compound; space group; case; method; remark; result
ZrSiO4; I41/amd; W on Si's site, with the pure elements as reservoirs; HSE06 hybrid DFT; "a hybrid suits this metal reservoir poorly; not checked against measurements"; "formation energy with Fermi level in mid gap 4.88 eV; most stable charge with Fermi level in mid gap 2 e; formation energy with Fermi level at valence band top (charge +2) -1.57 eV; formation energy with Fermi level at valence band top (charge +1) 1.89 eV; formation energy with Fermi level at valence band top (charge 0) 6.25 eV; formation energy with Fermi level at valence band top (charge -1) 11.69 eV"
rhombohedral Bi2Te3; R-3m; K on Bi's site, with the pure elements as reservoirs; rev-vdW-DF2 with HSE06 band edges; not checked against measurements; "formation energy with Fermi level in mid gap -0.54 eV; most stable charge with Fermi level in mid gap -2 e"
YAG (Y₃Al₅O₁₂); Ia3̄d, No. 230; substitutional bromine on the oxygen site (BrO), with the pure elements as reservoirs; HSE06 hybrid DFT; "a lower state may be missing; not checked against measurements"; "formation energy with Fermi level in mid gap 5.62 eV; most stable charge with Fermi level in mid gap 1 e; formation energy with Fermi level at valence band top (charge +3) 0.93 eV; formation energy with Fermi level at valence band top (charge +2) 1.46 eV; formation energy with Fermi level at valence band top (charge +1) 2.48 eV; formation energy with Fermi level at valence band top (charge 0) 8.40 eV"
orthorhombic Sb₂Se₃; Pnma, No. 62; substitutional arsenic on the selenium site (AsSe), on the 4c site with 5 Sb neighbours at a mean 3.00 Å, with the pure elements as reservoirs; rev-vdW-DF2 with HSE06 band edges; not checked against measurements; "formation energy with Fermi level in mid gap 0.99 eV; most stable charge with Fermi level in mid gap -1 e"
alpha-quartz GeO2; P3121; interstitial Fe, with the pure elements as reservoirs; HSE06 hybrid DFT; "a lower state may be missing; a hybrid suits this metal reservoir poorly; not checked against measurements"; "formation energy with Fermi level in mid gap -0.86 eV; most stable charge with Fermi level in mid gap 2 e; formation energy with Fermi level at valence band top (charge +3) -7.37 eV; formation energy with Fermi level at valence band top (charge +2) -6.44 eV; formation energy with Fermi level at valence band top (charge 0) 2.28 eV"
orthorhombic MgZnO₂; Pmc2₁, No. 26; substitutional hafnium on the magnesium site (HfMg), an ordered alloy, with the pure elements as reservoirs; rev-vdW-DF2 with HSE06 band edges; not checked against measurements; "formation energy with Fermi level in mid gap -2.44 eV; most stable charge with Fermi level in mid gap 2 e"
tetragonal GaAlSb₂; P4̄m2, No. 115; substitutional palladium on the aluminum site (PdAl), an ordered alloy, with the pure elements as reservoirs; rev-vdW-DF2 with HSE06 band edges; not checked against measurements; "formation energy with Fermi level in mid gap 1.37 eV; most stable charge with Fermi level in mid gap -1 e"
rhombohedral LiNbO₃; R3c, No. 161; substitutional copper on the niobium site (CuNb), with the pure elements as reservoirs; HSE06 hybrid DFT; "a hybrid suits this metal reservoir poorly; not checked against measurements"; "formation energy with Fermi level in mid gap 9.74 eV; most stable charge with Fermi level in mid gap -3 e; formation energy with Fermi level at valence band top (charge +3) 7.16 eV; formation energy with Fermi level at valence band top (charge +1) 10.00 eV; formation energy with Fermi level at valence band top (charge -2) 15.33 eV; formation energy with Fermi level at valence band top (charge -3) 17.44 eV"
MgAl₂O₄ spinel; -; substitutional palladium on the magnesium site (PdMg), with the pure elements as reservoirs; rev-vdW-DF2 with HSE06 band edges; not checked against measurements; "formation energy with Fermi level in mid gap 7.67 eV; most stable charge with Fermi level in mid gap 0.00 e"
alpha-As₂Te₃; -; substitutional barium on the arsenic site (BaAs), on the 4i site with 3 Te neighbours at a mean 2.67 Å, with the pure elements as reservoirs; HSE06 hybrid DFT; "a lower state may be missing; not checked against measurements"; "formation energy with Fermi level in mid gap -2.99 eV; most stable charge with Fermi level in mid gap -1 e; formation energy with Fermi level at valence band top (charge -1) -2.63 eV"
rhombohedral BaTiO₃; R3m, No. 160; interstitial gold (Auᵢ), with the pure elements as reservoirs; rev-vdW-DF2 with HSE06 band edges; "a lower state may be missing; not checked against measurements"; "formation energy with Fermi level in mid gap 5.76 eV; most stable charge with Fermi level in mid gap 3 e"
zinc-blende InSb; -; erbium incorporated on the indium sublattice, atoms exchanged with reservoirs of the pure elements; rev-vdW-DF2 with HSE06 band edges; "an unsure finite-size correction; the guest's 4f shell is frozen; not checked against measurements"; "formation energy with Fermi level in mid gap -0.40 eV; most stable charge with Fermi level in mid gap 0.00 e"